DFT results

PbZr2SrBa2O9 [P-3m1, no. 164] by DD-r²SCANH -> calculated band gap 5.33 eV
InAg2Sr2 [P4/mbm, no. 127] by PET-MAD-S 1.6 (machine-learned potential) -> bulk modulus 34 GPa
SnCu5 [R32, no. 155] by DFT (r2SCAN) -> formation energy 0.05 eV per atom
Fe5Ge3 [P63/mcm, no. 193], cobalt dopant on an iron site (8-fold site), 1 in 20 by HSEsol -> density of states within about 0.4 eV of the Fermi level 0.338 states/eV per atom, spin polarisation near the Fermi level -31.90 %, largest spin moment on one atom 3.094 μB
Pd3PtMg2 [Cmmm, no. 65], (010)-oriented surface, 18.2 Å film by hybrid DFT (HSE06) -> work function 4.39 eV
Sn3ZrSe8 [P2/m, no. 10], two-dimensional (2D) nanosheet, 2 layers by rVV10 -> electron affinity 5.98 eV
Co2Sr3O4Cl2 [I4/mmm, no. 139] by DFT-LDA -> density of states within about 0.4 eV of the Fermi level 0.593 states/eV per atom, spin polarisation near the Fermi level -76.36 %, largest spin moment on one atom 1.834 μB
fcc Ir [Fm-3m], Re substituting for Ir, 1.85% Re by DFT (r2SCAN) -> density of states within about 0.4 eV of the Fermi level 0.833 states/eV per atom
Zr2NbCN2 [I4/mmm] by DFT-LDA -> calculated band gap 0.00 eV
Al6AuPd5 [P2/m, no. 10] by PET-OMAD-S (machine-learned potential) -> shear modulus (Hill average) 47.44 GPa, Young's modulus (Hill average) 128.7 GPa, Poisson's ratio (Hill average) 0.356, longitudinal speed of sound in a polycrystal 4.971 km/s, transverse speed of sound in a polycrystal 2.351 km/s, elastic Debye temperature 324.0 K
GeSi12C [R3m, no. 160], phosphorus dopant on a germanium site, 1 in 4 by r²SCAN+SOC (remark: doubtful: it includes the strain energy of another functional's geometry) -> substitution energy 0.03 eV
CrLaP2O8 [P-3, no. 147] by PBEsol+DMFT -> largest lasting moment of a d shell in the paramagnet 2.936 μB, largest instantaneous moment of a d shell 3.071 μB
SnPb3SSe3 [Pmm2, no. 25], chlorine dopant on a selenium site (site 2 of 3), 1 in 12 by r²SCAN+rVV10 (remark: doubtful: the cells may differ in a second way, such as a distortion that only some of them made, so their differences needn't come from the stated change) -> substitution energy -0.44 eV
AlCoSi [P21/m, no. 11], palladium dopant on a cobalt site, 1 in 12 by DFT (PBEsol) -> density of states within about 0.4 eV of the Fermi level 0.461 states/eV per atom
Ni2WTiSi2 [P21/m, no. 11], (010)-oriented surface, 9.0 Å film by hybrid DFT (HSE06) (remark: doubtful: it includes the strain energy of another functional's geometry) -> surface energy 2.78 J/m²
TiNbPd14 [Cmmm] by DFT (PBEsol) (remark: doubtful) -> density of states within about 0.4 eV of the Fermi level 0.772 states/eV per atom
In3Te4 [R-3m, no. 166] by SOGGA -> density of states within about 0.4 eV of the Fermi level 0.239 states/eV per atom
SnGe2STe2 [Pm], neutral H interstitial, 24-atom cell by hybrid DFT (HSE06) -> calculated widest gap near the Fermi level 0.984 eV, calculated gap between filled and empty levels 0.000 eV
LiSr3NbO6 [R-3c], Pt substituting for Li, 1 in 4 by DFT-LDA (remark: doubtful: it includes the strain energy of another functional's geometry) -> substitution energy 4.72 eV
TiHfTe4 [P2/m, no. 10], lutetium dopant on a hafnium site, 1 in 4 by HSEsol -> density of states within about 0.4 eV of the Fermi level 0.169 states/eV per atom
CN [Pnnm, no. 58], beryllium dopant on a nitrogen site, 6.25% Be by rev-vdW-DF2 (remark: doubtful: the moment doesn't fit the electron count, so bands are partly filled on this k-mesh) -> calculated widest gap near the Fermi level 2.530 eV, calculated gap between filled and empty levels 0.000 eV
GaRuZrSc [P4mm, no. 99], (110)-oriented surface, 4.6 Å film by rev-vdW-DF2 (remark: doubtful) -> density of states within about 0.2 eV of the Fermi level 0.970 states/eV per atom
Ba3In2O4S2 [I4/mmm] by hybrid DFT (HSE06) -> calculated smallest direct gap 1.403 eV
In2ZnAg4 [C2/m, no. 12], (100)-oriented surface, 11.9 Å film by SG4 (remark: doubtful) -> density of states within about 0.2 eV of the Fermi level 0.318 states/eV per atom